Simulation summary

hexagonal trilithium phosphide (P6$_3$/mmc, no. 194), biaxial ε$_∥$ = -1%, (0001) plane by PET-OMat-S (machine-learned potential) => lowest zone-center optical phonon frequency (negative if imaginary) 128.6 cm-1